Relaxed structures from a DFT study of As on O's site at the threading screw (c-type) dislocation in ZnO (P63mc)

They can include metastable forms and reference structures, such as a clean host or a free molecule. Learned potentials proposed many of the starting structures, and made any amorphous part.

The defect in the dipole's cell (AsO335Zn336), relaxed in r2SCAN:
672
Lattice="17.7143 -19.567 2.6031 20.9673 19.567 -2.603 0 0 10.4225" pbc="T T T"
O 27.654 12.09 -1.485
O 18.053 12.117 -1.406
O 16.494 14.882 -1.427
O 21.239 12.129 -1.268
O 24.455 12.113 -1.295
O 19.638 14.964 -1.17
Zn 14.752 10.266 -1.06
O 22.858 14.941 -1.112
Zn 27.708 10.212 -0.903
Zn 16.393 13.002 -0.87
O 21.252 17.76 -0.864
Zn 26.097 7.414 -0.755
Zn 16.387 7.5 -0.849
Zn 18.004 10.251 -0.793
Zn 19.601 7.452 -0.659
Zn 24.474 10.232 -0.709
Zn 21.228 10.251 -0.674
Zn 26.1 13.024 -0.703
Zn 19.616 13.061 -0.655
Zn 17.973 4.668 -0.568
Zn 22.843 7.451 -0.624
Zn 22.858 13.037 -0.6
Zn 17.996 15.863 -0.571
Zn 21.209 4.67 -0.456
Zn 24.459 4.659 -0.492
Zn 21.245 15.837 -0.423
Zn 19.588 1.892 -0.216
Zn 22.807 1.887 -0.189
O 32.489 1.958 -0.151
O 5.151 4.658 -0.123
Zn 1.921 0.893 0.077
Zn 5.144 0.884 0.083
Zn 37.377 0.888 0.114
O 8.316 4.786 0.077
Zn 14.57 -0.883 0.188
Zn 24.405 -0.887 0.178
Zn 8.331 0.842 0.181
Zn 34.073 0.926 0.192
O 9.773 2.138 0.165
O 34.06 4.674 0.192
Zn 27.64 -0.873 0.331
O 9.996 7.476 0.419
Zn 16.321 -3.663 0.522
Zn 6.747 3.664 0.488
Zn 25.995 -3.686 0.602
O 11.65 4.666 0.602
O 11.594 10.28 0.574
O 30.953 -4.601 0.728
Zn 11.54 1.538 0.748
O 30.799 4.588 0.731
O 13.214 7.486 0.789
Zn 13.113 -3.595 0.856
Zn 32.529 3.583 0.905
Zn 9.837 3.931 0.92
Zn 8.288 6.585 0.853
O 29.245 7.409 0.937
O 14.807 10.292 0.921
Zn 27.604 -6.548 0.963
Zn 29.15 -3.839 1.04
O 8.281 -4.639 1.088
Zn 30.898 -1.625 1.098
O 13.441 2.011 1.078
O 14.826 4.713 1.144
O 16.42 7.486 1.129
O 27.637 10.217 1.076
O 16.413 13.099 1.109
Zn 11.556 -6.518 1.242
O 32.783 -1.971 1.192
O 9.957 -1.732 1.2
O 27.628 4.588 1.232
Zn 11.541 6.54 1.218
O 26.032 7.418 1.223
O 18.021 10.284 1.186
Zn 30.857 -6.498 1.343
O 19.606 7.445 1.32
O 21.222 10.27 1.306
O 24.435 10.257 1.27
O 19.624 13.104 1.325
O 26.047 13.073 1.278
Zn 9.946 -9.352 1.387
O 5.111 -4.636 1.401
O 17.978 4.623 1.412
Zn 30.926 6.451 1.356
O 22.821 7.442 1.356
Zn 13.137 9.353 1.39
O 22.836 13.079 1.379
O 18.013 15.928 1.414
Zn 9.969 -3.708 1.506
O 29.209 1.704 1.479
O 21.196 4.626 1.524
O 24.425 4.616 1.49
Zn 29.306 9.279 1.55
Zn 14.741 12.152 1.548
Zn 8.349 -6.534 1.616
O 6.725 -1.826 1.572
O 21.237 15.892 1.557
Zn 32.542 -3.854 1.698
O 3.518 -1.821 1.726
O 35.739 -1.761 1.654
O 16.33 1.779 1.675
O 25.985 1.812 1.734
Zn 29.322 3.708 1.704
Zn 13.141 3.837 1.659
Zn 27.693 6.497 1.746
Zn 14.75 6.6 1.661
Zn 16.365 9.362 1.709
O 19.558 1.817 1.765
O 22.785 1.818 1.793
Zn 26.065 9.294 1.817
Zn 17.986 12.14 1.833
Zn 27.669 12.057 1.754
Zn 16.368 14.932 1.818
Zn 17.963 6.53 1.913
Zn 19.596 9.328 1.897
Zn 22.833 9.326 1.938
Zn 24.459 12.111 1.937
Zn 6.766 -3.756 2.002
Zn 16.32 3.731 2.004
Zn 21.204 6.533 2.027
Zn 24.447 6.527 1.983
Zn 21.216 12.127 1.963
O 17.897 -0.987 2.092
O 21.168 -0.973 2.098
O 1.915 0.976 2.057
O 5.165 0.976 2.07
O 37.339 0.993 2.093
Zn 26.073 3.753 2.125
Zn 19.597 14.933 2.058
Zn 22.846 14.904 2.12
Zn 3.521 -3.745 2.163
O 14.54 -1.044 2.22
O 24.432 -0.977 2.161
Zn 11.063 -0.653 2.249
O 8.376 1.004 2.18
O 33.979 1.088 2.229
Zn 19.563 3.744 2.196
Zn 22.811 3.745 2.227
O 27.714 -1.029 2.332
Zn 8.271 -0.934 2.27
Zn 34.096 -0.892 2.291
Zn 14.605 0.966 2.296
O 19.62 -14.906 2.419
O 22.804 -3.75 2.407
O 19.552 -3.75 2.375
Zn 5.141 -0.965 2.43
Zn 27.528 0.932 2.45
Zn 21.236 17.689 2.375
O 16.364 -14.894 2.502
O 16.3 -3.754 2.5
Zn 1.909 -0.954 2.471
Zn 37.353 -0.945 2.464
Zn 30.352 0.608 2.471
Zn 17.93 0.951 2.469
Zn 21.162 0.957 2.516
Zn 24.38 0.962 2.537
O 6.771 3.756 2.478
O 17.982 -12.122 2.617
O 21.226 -12.115 2.592
O 19.589 -9.321 2.634
O 17.953 -6.528 2.609
O 21.192 -6.525 2.562
O 26.049 -3.76 2.582
O 24.436 -12.07 2.716
O 16.352 -9.339 2.748
O 22.819 -9.304 2.674
O 24.44 -6.531 2.675
O 11.549 1.109 2.683
O 14.732 -12.112 2.803
O 14.711 -6.582 2.812
O 13.064 -3.806 2.844
Zn 19.531 -1.828 2.81
Zn 22.777 -1.829 2.842
Zn 3.537 1.828 2.787
Zn 35.731 1.847 2.848
O 8.357 6.574 2.829
O 26.071 -9.321 2.867
O 27.673 -6.544 2.939
Zn 16.265 -1.807 2.854
Zn 6.744 1.825 2.902
O 32.456 3.806 2.897
O 9.961 3.853 2.872
Zn 18.004 -15.874 2.987
Zn 21.234 -15.887 2.976
O 13.091 -9.339 3.013
O 29.262 -3.781 3.015
Zn 26.006 -1.831 2.972
O 30.883 -1.145 2.979
Zn 14.775 -15.867 3.139
O 11.461 -12.142 3.124
Zn 17.948 -4.622 3.124
Zn 21.166 -4.625 3.077
Zn 5.122 4.633 3.098
Zn 19.611 -13.081 3.17
Zn 22.824 -13.082 3.221
Zn 19.58 -7.443 3.23
O 11.482 -6.528 3.222
Zn 24.382 -4.631 3.184
Zn 9.831 1.922 3.203
O 11.603 6.51 3.201
Zn 16.387 -13.075 3.272
Zn 17.994 -10.272 3.294
Zn 21.201 -10.262 3.261
Zn 16.381 -7.463 3.347
Zn 22.787 -7.431 3.267
O 30.915 -6.475 3.325
Zn 14.758 -4.684 3.316
O 30.849 6.468 3.341
Zn 24.4 -10.228 3.387
O 9.877 -9.338 3.365
Zn 13.181 -1.945 3.408
Zn 32.633 1.951 3.445
Zn 8.266 4.687 3.385
Zn 34.162 4.68 3.363
O 13.201 9.313 3.371
Zn 13.16 -13.065 3.52
Zn 14.77 -10.259 3.479
Zn 25.997 -7.451 3.455
Zn 27.554 -4.668 3.473
O 9.765 -3.853 3.475
Zn 29.126 -1.891 3.466
O 29.246 9.277 3.531
O 14.808 12.13 3.529
Zn 27.641 -10.228 3.647
Zn 13.157 -7.471 3.643
O 8.25 -6.568 3.596
O 13.137 3.588 3.627
O 14.784 6.472 3.636
Zn 9.927 7.458 3.638
O 32.523 -3.655 3.663
O 29.122 3.792 3.669
O 27.609 6.523 3.728
O 16.404 9.304 3.687
O 27.632 12.082 3.733
Zn 11.548 -10.291 3.795
Zn 29.239 -7.42 3.774
Zn 11.539 -4.644 3.815
O 26.023 9.304 3.796
Zn 11.533 10.268 3.81
O 18.025 12.123 3.811
O 16.439 14.935 3.797
Zn 30.823 -4.621 3.946
Zn 30.918 4.586 3.923
Zn 11.479 4.654 3.856
O 17.993 6.477 3.892
O 19.617 9.301 3.875
O 22.824 9.309 3.917
O 21.227 12.132 3.943
O 24.443 12.131 3.916
Zn 9.946 -7.482 4.013
O 6.688 -3.658 3.991
O 11.34 -1.377 3.968
O 16.362 3.654 3.982
O 21.208 6.49 4.005
O 24.416 6.485 3.963
Zn 13.121 7.456 4.039
O 19.62 14.962 4.04
O 3.482 -3.684 4.143
O 30.77 1.423 4.093
O 26.014 3.67 4.112
O 22.85 14.949 4.101
O 19.578 3.686 4.174
O 22.797 3.683 4.206
Zn 29.317 7.415 4.155
Zn 14.746 10.258 4.153
Zn 9.559 -2.159 4.341
Zn 32.395 -1.796 4.312
O 8.194 -0.794 4.251
O 34.094 -0.792 4.296
O 14.591 0.844 4.293
Zn 14.678 4.621 4.335
Zn 27.692 10.206 4.318
Zn 16.369 13.039 4.333
Zn 8.276 -4.783 4.372
O 1.885 -0.892 4.45
O 5.083 -0.882 4.41
O 37.338 -0.881 4.442
O 27.538 0.838 4.431
O 17.914 0.897 4.444
Zn 12.742 1.733 4.359
Zn 16.343 7.448 4.358
Zn 17.978 10.247 4.415
O 21.233 17.758 4.354
O 21.162 0.903 4.494
O 24.38 0.889 4.513
Zn 27.625 4.746 4.513
Zn 19.576 7.449 4.55
Zn 26.048 7.465 4.468
Zn 21.211 10.253 4.538
Zn 24.45 10.255 4.506
Zn 26.09 13.039 4.51
Zn 5.115 -4.669 4.627
Zn 28.973 2.121 4.613
Zn 17.922 4.652 4.646
Zn 22.818 7.459 4.588
Zn 22.843 13.046 4.614
Zn 19.6 13.057 4.556
Zn 24.418 4.669 4.716
Zn 17.979 15.859 4.652
O 16.326 -1.875 4.842
O 19.562 -1.871 4.79
O 22.806 -1.878 4.821
O 3.581 1.882 4.766
Zn 16.216 1.864 4.802
O 35.834 1.934 4.822
Zn 21.179 4.668 4.754
Zn 21.23 15.835 4.791
Zn 6.696 -1.882 4.898
Zn 35.676 -1.854 4.86
O 6.862 1.867 4.885
O 17.99 -15.8 4.966
O 21.24 -15.815 4.956
Zn 3.497 -1.89 4.968
O 26.074 -1.88 4.952
Zn 19.523 1.889 4.988
Zn 22.765 1.894 5.035
Zn 25.973 1.908 5.006
O 14.739 -15.777 5.116
O 19.612 -13.031 5.147
O 17.943 -4.648 5.102
O 21.189 -4.649 5.055
O 10.192 1.889 5.134
O 5.186 4.651 5.08
O 16.363 -13.021 5.249
O 22.847 -13.026 5.201
O 21.217 -10.234 5.24
O 19.583 -7.441 5.207
O 22.824 -7.432 5.244
O 24.443 -4.65 5.163
O 17.987 -10.251 5.27
O 16.372 -7.485 5.323
O 14.775 -4.782 5.295
Zn 17.946 -0.881 5.316
Zn 21.175 -0.89 5.325
Zn 1.957 0.899 5.285
Zn 5.198 0.888 5.298
Zn 37.43 0.905 5.302
O 34.186 4.804 5.341
Zn 18.015 -17.724 5.393
O 24.449 -10.221 5.363
O 26.064 -7.45 5.432
O 27.67 -4.667 5.449
O 13.315 -2.137 5.383
Zn 24.406 -0.892 5.379
Zn 14.755 -0.839 5.402
Zn 8.535 0.882 5.384
Zn 34.305 0.89 5.419
O 32.838 2.167 5.401
O 8.434 4.661 5.354
O 13.119 -12.986 5.494
O 14.733 -10.228 5.456
O 29.357 -1.854 5.451
O 27.701 -10.234 5.626
O 13.092 -7.472 5.626
Zn 19.568 -3.671 5.608
Zn 22.791 -3.679 5.641
Zn 27.618 -0.828 5.552
O 10.014 7.468 5.617
Zn 16.399 -14.93 5.746
Zn 19.622 -14.935 5.652
Zn 16.34 -3.661 5.712
Zn 6.771 3.664 5.72
Zn 21.217 -12.117 5.824
O 11.489 -10.277 5.777
O 29.316 -7.435 5.755
Zn 17.98 -6.478 5.836
Zn 21.191 -6.479 5.797
O 11.438 -4.663 5.812
Zn 26.006 -3.662 5.826
O 11.644 4.664 5.828
O 11.6 10.282 5.789
Zn 18.01 -12.131 5.851
Zn 19.6 -9.298 5.868
Zn 22.804 -9.288 5.912
Zn 24.412 -6.483 5.907
O 30.933 -4.632 5.933
O 30.799 4.6 5.924
Zn 14.795 -12.111 6.024
Zn 24.405 -12.095 5.965
Zn 16.402 -9.333 5.983
O 9.872 -7.485 5.995
Zn 11.546 -1.546 5.961
Zn 31.128 1.468 6.015
Zn 8.348 6.501 6.047
O 13.204 7.471 6.014
Zn 26.027 -9.309 6.102
Zn 14.798 -6.586 6.064
Zn 13.25 -3.931 6.136
Zn 9.979 3.59 6.063
O 29.239 7.43 6.14
O 14.805 10.292 6.132
Zn 13.158 -9.342 6.243
Zn 27.623 -6.516 6.171
Zn 29.202 -3.741 6.198
Zn 32.657 3.96 6.161
O 8.258 -4.713 6.347
O 9.646 -2.01 6.285
O 32.492 -1.836 6.344
O 14.807 4.632 6.307
O 16.404 7.464 6.334
O 27.651 10.257 6.297
O 16.419 13.097 6.312
Zn 11.558 -12.152 6.368
Zn 11.545 -6.54 6.425
O 13.128 1.726 6.424
O 26.04 7.435 6.448
O 18.017 10.276 6.392
O 27.656 4.614 6.493
Zn 11.53 6.513 6.456
O 19.608 7.447 6.529
O 21.226 10.27 6.517
O 24.441 10.265 6.485
O 19.629 13.099 6.535
O 26.062 13.088 6.489
Zn 9.95 -9.354 6.595
Zn 30.848 -6.501 6.574
O 5.105 -4.621 6.607
O 29.234 1.816 6.567
O 17.98 4.632 6.629
Zn 30.911 6.479 6.562
O 22.826 7.443 6.568
Zn 13.14 9.342 6.6
O 22.845 13.081 6.592
O 18.032 15.93 6.636
Zn 30.716 -1.247 6.697
Zn 13.118 3.702 6.724
O 21.208 4.627 6.734
O 24.437 4.613 6.696
Zn 32.473 -3.748 6.83
O 35.678 -1.78 6.845
O 16.363 1.826 6.799
Zn 14.739 6.527 6.832
Zn 29.311 9.3 6.763
Zn 14.745 12.154 6.753
O 21.252 15.888 6.769
Zn 8.336 -6.601 6.866
Zn 9.942 -3.839 6.866
O 3.517 -1.814 6.948
O 6.751 -1.778 6.87
Zn 16.358 9.344 6.909
O 19.573 1.825 6.969
O 22.818 1.82 7.013
O 26.082 1.785 6.978
Zn 29.339 3.735 7.009
Zn 27.7 6.531 6.989
Zn 26.079 9.321 7.035
Zn 17.988 12.132 7.038
Zn 16.382 14.927 7.015
Zn 17.962 6.54 7.121
Zn 19.596 9.331 7.105
Zn 22.838 9.329 7.149
Zn 24.475 12.123 7.148
Zn 6.762 -3.73 7.202
Zn 16.322 3.754 7.226
Zn 21.207 6.536 7.236
Zn 24.452 6.526 7.195
Zn 21.224 12.128 7.175
O 17.924 -0.972 7.303
O 21.17 -0.965 7.306
O 1.965 0.974 7.265
O 5.211 0.988 7.28
O 37.445 0.986 7.282
Zn 26.08 3.738 7.331
Zn 19.612 14.926 7.271
Zn 22.866 14.909 7.33
O 18.062 -17.668 7.369
Zn 3.516 -3.74 7.382
O 14.71 -1.006 7.403
O 24.399 -0.977 7.357
O 8.561 1.046 7.415
O 34.361 1.032 7.381
Zn 22.823 3.748 7.445
Zn 19.571 3.75 7.401
Zn 8.472 -0.963 7.492
O 27.593 -1.002 7.52
Zn 34.019 -0.891 7.466
Zn 12.027 0.637 7.468
Zn 14.816 0.931 7.493
O 19.644 -14.905 7.631
O 19.566 -3.742 7.588
O 22.806 -3.75 7.62
Zn 37.305 -0.946 7.648
O 31.695 0.544 7.619
Zn 21.266 17.691 7.574
O 16.395 -14.889 7.724
O 16.318 -3.752 7.703
Zn 1.895 -0.954 7.681
Zn 5.145 -0.95 7.656
Zn 17.946 0.968 7.664
Zn 21.183 0.964 7.721
Zn 24.441 0.962 7.736
Zn 27.758 0.98 7.688
O 6.792 3.757 7.699
O 18.002 -12.117 7.829
O 21.246 -12.121 7.803
O 19.603 -9.324 7.846
O 17.966 -6.529 7.816
O 21.203 -6.531 7.775
O 26.044 -3.753 7.804
O 24.481 -12.116 7.94
O 22.839 -9.322 7.889
O 24.445 -6.537 7.885
O 11.534 -1.121 7.903
O 14.774 -12.061 8.001
O 16.371 -9.322 7.96
O 14.731 -6.571 8.041
Zn 19.547 -1.82 8.03
Zn 3.581 1.836 7.996
Zn 6.835 1.809 8.049
O 8.374 6.583 8.022
O 26.081 -9.328 8.078
O 27.678 -6.543 8.146
O 13.126 -3.854 8.088
Zn 16.342 -1.822 8.129
Zn 22.766 -1.828 8.062
O 10.026 3.805 8.05
O 32.506 3.84 8.109
Zn 18.028 -15.875 8.202
Zn 21.258 -15.885 8.185
O 13.096 -9.327 8.224
O 29.272 -3.763 8.19
Zn 25.951 -1.82 8.202
Zn 35.926 1.862 8.152
Zn 14.8 -15.875 8.347
Zn 17.966 -4.626 8.325
Zn 21.173 -4.631 8.288
Zn 5.144 4.628 8.321
Zn 19.626 -13.08 8.382
Zn 22.841 -13.091 8.437
O 11.473 -12.13 8.354
Zn 19.59 -7.447 8.441
O 11.48 -6.509 8.409
Zn 24.382 -4.638 8.393
Zn 13.255 -1.925 8.429
Zn 32.924 1.954 8.374
O 11.602 6.526 8.437
Zn 16.401 -13.066 8.475
Zn 18.006 -10.27 8.509
Zn 21.213 -10.268 8.473
Zn 22.798 -7.445 8.477
Zn 29.061 -1.877 8.539
Zn 8.332 4.682 8.521
O 30.843 6.416 8.546
Zn 24.422 -10.262 8.594
O 9.879 -9.313 8.577
Zn 16.403 -7.457 8.575
O 30.918 -6.447 8.557
Zn 14.82 -4.687 8.602
Zn 9.913 1.943 8.615
Zn 34.214 4.682 8.647
O 13.204 9.333 8.58
Zn 14.788 -10.223 8.697
Zn 26.006 -7.456 8.662
Zn 27.57 -4.661 8.662
O 13.323 3.851 8.693
O 29.252 9.251 8.743
O 14.817 12.136 8.735
Zn 13.217 -12.972 8.752
Zn 13.157 -7.456 8.845
O 8.3 -6.475 8.84
O 9.945 -3.594 8.834
O 32.557 -3.627 8.83
O 14.837 6.564 8.813
Zn 27.648 -10.242 8.857
Zn 9.926 7.463 8.859
O 16.423 9.34 8.889
Zn 11.549 -10.268 9.01
Zn 29.245 -7.415 8.984
O 29.275 3.488 8.997
Zn 11.548 4.639 9.028
O 27.659 6.419 8.964
O 26.049 9.27 9.011
Zn 11.533 10.272 9.017
Zn 11.605 -4.656 9.067
As 30.785 -0.209 9.052
O 18.013 6.49 9.103
O 19.634 9.3 9.085
O 22.838 9.302 9.127
Zn 9.964 -7.46 9.246
Zn 30.844 -4.574 9.151
O 6.723 -3.654 9.18
O 11.752 1.372 9.183
O 16.401 3.658 9.216
Zn 30.976 4.541 9.177
O 21.227 6.489 9.214
O 24.436 6.474 9.171
Zn 13.139 7.473 9.229
O 26.036 3.655 9.306
O 3.508 -3.684 9.36
O 19.611 3.686 9.381
O 22.825 3.685 9.422
Zn 29.333 7.39 9.382
Zn 8.402 -4.626 9.538
O 8.485 -0.84 9.491
O 34.226 -0.768 9.48
O 14.9 0.792 9.474
Zn 6.743 -7.452 9.564
Zn 32.642 -1.844 9.635
Zn 10.321 -1.737 9.557
O 5.169 -0.893 9.632
O 37.383 -0.872 9.631
O 18.008 0.883 9.642
Zn 13.531 2.155 9.558
Zn 14.81 4.778 9.593
O 1.923 -0.896 9.66
O 27.617 0.825 9.691
O 21.203 0.894 9.699
O 24.415 0.878 9.715
Zn 27.739 4.582 9.679
Zn 5.159 -4.651 9.84
Zn 29.39 1.711 9.902
Zn 6.861 -1.864 9.998
O 19.539 -1.871 10.011
O 22.804 -1.878 10.043
O 3.537 1.881 9.975
O 6.766 1.881 10.037
O 16.246 -1.864 10.113
Zn 35.742 -1.845 10.085
Zn 16.393 1.881 10.126
O 35.735 1.898 10.129
O 18.014 -15.799 10.183
O 21.258 -15.807 10.165
Zn 3.553 -1.883 10.166
O 26.067 -1.891 10.186
Zn 26.041 1.884 10.163
O 14.767 -15.779 10.337
O 17.914 -4.642 10.307
O 21.174 -4.648 10.267
O 19.611 -13.021 10.359
O 22.849 -13.031 10.415
O 19.566 -7.434 10.419
O 24.426 -4.661 10.372
O 12.92 -1.889 10.36
O 16.366 -13.004 10.455
O 17.971 -10.23 10.485
O 21.209 -10.232 10.451
O 16.328 -7.44 10.549
O 22.812 -7.435 10.454
Zn 17.907 -0.886 10.532
Zn 21.163 -0.894 10.539
Zn 18.086 -17.723 10.617
O 24.442 -10.226 10.569
O 26.047 -7.464 10.64
O 14.663 -4.66 10.571
O 27.643 -4.712 10.642
O 29.273 -2.018 10.591
O 13.134 -12.998 10.725
O 14.726 -10.221 10.673
O 27.7 -10.23 10.838
O 13.074 -7.466 10.824
Zn 19.551 -3.675 10.819
Zn 16.428 -14.909 10.943
Zn 19.643 -14.925 10.863
Zn 22.781 -3.683 10.851
Zn 21.222 -12.115 11.036
O 11.484 -10.286 10.988
O 29.316 -7.428 10.967
Zn 21.181 -6.479 11.007
O 11.447 -4.666 11.038
Zn 18.012 -12.113 11.062
Zn 19.595 -9.293 11.08
Zn 22.802 -9.292 11.12
Zn 17.965 -6.471 11.055
Zn 24.401 -6.491 11.119
Zn 24.418 -12.105 11.162
Zn 16.385 -9.299 11.196
O 9.883 -7.478 11.222
Zn 14.805 -12.098 11.251
Zn 26.019 -9.321 11.311
Zn 14.739 -6.503 11.26
Zn 13.147 -9.329 11.456
Zn 11.546 -12.166 11.567
O 18.013 -17.677 12.596
